Computed values

## dissociation of gaseous YCl3(NH3) into YCl3 and NH3
CCSD(T)//ωB97X-D3(BJ) results
remark: not checked against measurements
bond dissociation energy at 0 K: 1.50 eV

## α-PbO2-type TiO2 with 6 Hf substituted for Ti per 8 formula units, one quasi-random cell, stress-free, space group Pc
r2SCAN+rVV10 results
remark: not checked against measurements; the α-PbO2-type cell's phonons weren't tested
mean bond length of Hf: 2.075 Å
effective coordination number of Hf: 5.8
mean bond length of Ti: 1.941 Å
effective coordination number of Ti: 5.2

## bare Rh(111), C atom (in CH3; bonded to 3 H, and to 3 Rh of the surface) of the adsorbed product of the step InMe3 → InMe2* + Me*, coverage 1.01 per nm²
RPBE ΔSCF on r2SCAN+rVV10 geometries results
remark: its lab check passed, but had no case like this; the product may have lower forms
core-level C 1s binding energy (from the Fermi level, calibrated to one measured line): 284.06 eV

## rearranged form of amorphous SiO2 with F, one impact of a neutral 25 eV H atom, incident along the normal, aimed at a point 0.1 Å from the highest Si atom, on a line that passes 0.89 Å from F 0.8 Å above the top and 0.10 Å from Si 0.4 Å below the top, slab at 0 K, depths below the host's highest atom, negative above it
r2SCAN molecular dynamics results
remark: one trajectory, not a mean; a learned potential made the glass
kinetic energy of the projectile (at 0.1 fs): 25.01 eV
kinetic energy of the projectile (at 1 fs): 24.97 eV
kinetic energy of the projectile (at 2 fs): 24.66 eV
kinetic energy of the projectile (at 2.9 fs): 23.34 eV
kinetic energy of the projectile (at 3.8 fs): 20.39 eV
kinetic energy of the projectile (at 4.9 fs): 11.40 eV